Computed values

h-BN-like layered hexagonal BeO (layers held flat), unstrained by HSE06 on r2SCAN+rVV10 geometries (remark: not checked against measurements) → ΔE_VBM with respect to the wurtzite phase (aligned at anion sites) -0.22 eV, ΔCBM vs. wurtzite, anion alignment -2.00 eV
a-In-Zn-O (cation ratio In:Zn = 1:3), O atom (neighbours Zn at 1.89 Å (which has 4 O), Zn at 1.95 Å (4 O), In at 2.09 Å (5 O), Zn at 2.10 Å (5 O)), pristine, quenched model 7, 1 eV broadening, energies calibrated against the measured ZnO peak by r2SCAN with a full core hole (remark: not checked against measurements; a learned potential made the glass) → X-ray absorption cross-section σ at O K-edge peak 1 of 3 0.88 Mb, σ_peak (O K-edge, 2nd of 3 peaks) 0.67 Mb, O K-edge XAS peak height (absolute cross section, 3rd of 3 peaks) 0.37 Mb
beta-Si₃N₄, H-vacancy pair (Hᵢ–V_N), 3-coordinate N site, mean N–Si bond length 1.73 Å, spin-only moments 1 μB (charge +1) and 0 μB (charge 0), charge 0 in a higher-lying local minimum by HSE06 hybrid DFT (remark: one charge is never the lowest (negative U); such energies were too low in their lab check) → vertical emission energy for radiative electron capture at charge state +1 2.46 eV, vertical photoionisation energy for electron release from charge state 0 5.34 eV, vertical emission energy for radiative hole capture at charge state 0 0.42 eV, vertical optical ionization energy, hole to the valence band, initial charge state +1 3.31 eV
hexagonal ZrB₂ [No. 191], interstitial O (Oᵢ) diffusion, fastest diffusion direction, in the (001) plane, p(H₂O) = p(H₂) = 1 bar, assuming a dilute solution and no compound formation by r2SCAN + harmonic transition-state theory (remark: not checked against measurements) → log10 P (permeability in atoms/m/s, T = 100 °C) -43.3, log10 P (permeability in atoms/m/s, T = 400 °C) -15.1, log10 P (permeability in atoms/m/s, T = 800 °C) -1.9
C [Fd-3m], O on C's site at the Frank partial of interstitial type, Burgers vector 1/3⟨111⟩, line along ⟨110⟩, fault plane (111), core structure: 5/7 ring, with every atom fourfold, one defect per 10.1 Å of line by r2SCAN meta-GGA → O nearest-neighbour distance at the dislocation core (q = 0) 1.38 angstrom, Löwdin charge on O at the dislocation core in charge state 0 -0.28 e, separation between the most favourable binding site and the centre of the dislocation core in charge state 0 1.9 angstrom, percentage excess in Voronoi volume, in the pristine core, at its preferred site in charge state 0 11.5 %
interstitial Au in amorphous MoN, initially placed in the largest voids and relaxed, averaged over sites by r2SCAN meta-GGA (remark: not checked against measurements; a learned potential made the glass) → E_sol vs. bulk Au 1.78 eV
interstitial O near the interface of amorphous Al2O3 on monolayer MoS2, 5.5 Å into the amorphous Al2O3 from interface 1, bonded to 2 Al + 1 O at charge +1, bonded to 3 Al at charge -2 by HSE06+D3(BJ) (remark: one site in one model; its depth differs with its charge) → net spin moment, q = -1 1 μ_B, shortest bond length of the O atom, to Al, charge state -1 1.834 angstrom, IAO partial charge on O (charge state -1) -0.47 e, highest Hirshfeld atomic spin density, on O, q = -1 0.79 μ_B
isolated Si adatom on Ni(100) by transition-state theory on RPBE (remark: the same calculation in r2SCAN+rVV10 missed its lab check on barriers; the prefactor is assumed, and may be tenfold off) → adatom-surface atom exchange rate per path at 25 °C 14 s⁻¹, adatom-surface atom exchange rate per path at 100 °C 3100 s⁻¹, adatom-surface atom exchange rate per path at 250 °C 1.5e+06 s⁻¹, adatom-surface atom exchange rate per path at 400 °C 4.7e+07 s⁻¹